r2SCAN+rVV10 predicts that the reaction O-H* + SiHCl3 → O-SiHCl2* + HCl (first ligand exchange) on α-cristobalite SiO2(101) surface with a single-silanol density of 4.9 nm⁻² (1.63 nm² cell) (remark: this method missed its lab check on barriers) has a forward reaction barrier from the adsorbed state of 0.74 eV, an E_TS relative to separated reactants of 0.32 eV, an activation energy of the reverse reaction starting from the adsorbed products of 1.14 eV and an overall reaction barrier, maximum energy rise from any state to a subsequent state, including product desorption of 0.74 eV. RPBE//r2SCAN+rVV10 gives the reaction Si-H* + AlMe3 → Si-AlMe2* + CH4 (ligand exchange on a hydrogen-ended surface) on (111)-oriented silicon with H termination (1 H per surface Si) (1.15 nm² cell) (remark: not checked against measurements) a barrier height ΔE‡ referenced to the adsorbed reactant state of 1.17 eV, a TS energy relative to isolated reactants of 1.33 eV, an E_a,rev (from adsorbed products) of 1.54 eV and an effective barrier with desorption included (largest climb from any state to a later one along the reaction path) of 1.33 eV.